Calculated properties

Σ5 (110)/(7-10)[001] asymmetric tilt grain boundary in diamond-cubic Si by hybrid DFT (HSE06) (remark: from thin grains and few k-points, so it can be tenths of an eV off) => calculated band gap 1.31 eV, highest occupied level relative to the bulk valence band maximum -0.07 eV, lowest empty level relative to the bulk conduction band minimum 0.12 eV